Simulation summary

ordered ZrTe₀.₇₅Se₀.₂₅ (Pm, monoclinic) was studied in r²SCAN, where its transverse speed of sound in a polycrystal equals 2.641 km/s and its elastic Debye temperature equals 304.4 K.
Within PBEsol, Cl₆InK₂Ti (R3̄, rhombohedral) is found to have an energy of formation of -1.6 eV per atom.
Within LDA, Sc2Ge2Te5 (R3m) is found to have a density of states within about 0.4 eV of the Fermi level of 0.218 states/eV per atom.
Within HSE06, As substituting for Pb (site 1 of 2) in Pb3O4 (Pbam) (1 in 12) (remark: doubtful: a missing or small moment may come from starting with too little spin, or none) is found to have a calculated widest gap near the Fermi level of 0.611 eV, a calculated gap between filled and empty levels of 0.000 eV, a net spin moment of the cell of 0.000 μB and a largest spin moment on one atom of 0.000 μB. When undoped Pb3O4 (red lead, P42/mbc) is measured, the band gap is 2.14 eV.
Within B3LYP, CaCu₃Ge₃O₁₂Si (R3̄, rhombohedral) is found to have a transverse speed of sound in a polycrystal of 4.887 km/s and an elastic Debye temperature of 765.6 K.
Within r²SCAN, a (1 0 0)-oriented Ga₃LaPt surface (I4mm, tetragonal) (10.8 Å thick layer) is found to have a mean distance to the nearest neighbour of 2.653 Å, a distance between the film's outermost nuclei of 9.102 Å and a shortest distance between two atoms of 2.461 Å.
Bi substituting for Nb in NbTe4 (C2/c) (1 in 6) was studied in N12 (remark: doubtful: it includes the strain energy of another functional's geometry), where its substitution energy equals 2.5 eV.
A neutral Ti vacancy defect (v_Ti) in C₅Si₃TaTi (P3m1, trigonal) (40-atom simulation cell) was studied in LDA, where its density of states within about 0.4 eV of the Fermi level equals 0.216 states/eV per atom.